r²SCAN+rVV10 predicts that the band of the bend of OH bonded to Si (mixed with the Si-O stretch of OH bonded to Si; motion of the slab's own bonds; the lower in wavenumber of 2 such; 3 modes per cell) at the reacting site after the step O-HfCl3* + glycol → O-HfCl2(OCH2CH2OH)* + HCl (earlier: HfCl4 binds at O-H and loses Cl as HCl) on α-cristobalite SiO2(101) with 4.9 single silanols per nm² (1.6 nm² cell) (remark: such values missed their lab check in r2SCAN+rVV10; the product may have lower forms) has a harmonic vibrational frequency of the band's lowest mode of 847 cm-1, a highest harmonic frequency in the band of 903 cm-1, a harmonic wavenumber ν̃ probed by a surface-normal electric field of 891 cm-1 and an ω_harm (E ∥ surface) of 859 cm-1. r²SCAN+rVV10 gives the band of the bend of NH bonded to two Si (mixed with the antisymmetric Si-N stretch of NH bonded to two Si; the 2nd highest in wavenumber of 3 such; 3 modes per cell) on amorphous Si3N4 with surface NH2 (4.3 nm⁻²) and NH (4.3 nm⁻²) (cell area 1.2 nm²) (remark: such values missed their lab check in r2SCAN+rVV10; one small patch, and a learned potential made the glass) a harmonic vibrational frequency of the band's lowest mode of 1080 cm-1, a highest harmonic frequency in the band of 1137 cm-1, a harmonic wavenumber ν̃ probed by a surface-normal electric field of 1130 cm-1 and an ω_harm (E ∥ surface) of 1106 cm-1.